DFT results

Within PBE+D3(BJ), tetragonal CuSr₂O₄(001) (I4/mmm, #139) (12.1 Å film) is found to have a work function φ of 3.83 eV. Within DFT (PBE), the (11-20) surface of Pb2CGe (R3m) (8.1 Å film) (remark: doubtful: the cells may differ in a second way, such as a distortion that only some of them made, so their differences needn't come from the stated change) is found to have a work function φ of 3.80 eV.